Simulation summary

With r2SCAN, we obtain for Nb3 Ta4 [P6/mmm] (ε_biax = -2.4% in the (0001) plane) a calculated band gap of 0.00 eV.

With r2SCAN, we obtain for C3 Hf3 Ta2 V1 [P3m1] an energy of formation of -0.64 eV/atom.

With HSE06, we obtain for brownmillerite dicalcium aluminate a calculated band gap of 5.34 eV.

Calculations on InAl2P3 [I-4m2] with HSE06 yield a volume of 22.1 Å³/atom.

With PET-OMat-S (machine-learned potential), we obtain for Ga2 Sr1 Te4 [Cccm] a lowest optical phonon at the zone centre (negative if imaginary) of 30.26 cm⁻¹.

With r2SCAN, we obtain for CsBeBr2Cl [Cmc21] a volume of 32.6 Å³/atom.

With PBEsol, we obtain for MnSc2S2Se2 [P1] a net moment of 0.71 μB/atom.

Calculations on Ti3Mo2Zn [P4/mmm] with PBEsol yield an energy of formation of -0.15 eV/atom.